{"formula": "Ca4PtO6", "sg": "R-3c, no. 167", "xc": "r2SCAN meta-GGA", "remark": "without LO-TO splitting", "ω_max(Γ) [1/cm]": 628}
{"formula": "La3SiN4F", "sg": "Pnma", "case": "at 300 K", "xc": "r2SCAN meta-GGA", "phonon frequency below which 50% of the heat is carried for a grain size of 100 nm [1/cm]": 63, "phonon frequency below which 90% of the heat is carried for a grain size of 100 nm [1/cm]": 324}
{"formula": "La3AlVSe7", "sg": "P63, no. 173", "xc": "r2SCAN+rVV10", "rms displacement of La along c at 298 K [Å]": 0.104, "u_rms of La perpendicular to c at 298 K [Å]": 0.096, "rms displacement of Al along c at 298 K [Å]": 0.087, "u_rms of Al perpendicular to c at 298 K [Å]": 0.103, "rms displacement of V along c at 298 K [Å]": 0.093, "u_rms of V perpendicular to c at 298 K [Å]": 0.088}
{"formula": "LiH2PO3 (lithium dihydrogen phosphite)", "sg": "Pna21, no. 33", "xc": "HSE06 hybrid DFT", "ion-clamped dielectric constant": 2.29, "refractive index n": 1.51, "double refraction": 0.019, "reflectivity below the band gap": 0.042, "optical polarizability [Å³ per formula unit]": 5.14, "lab value": "LiH2PO3 (phase not stated): refractive index = 1.571 (single crystal, at 1060 nm, greatest principal value)"}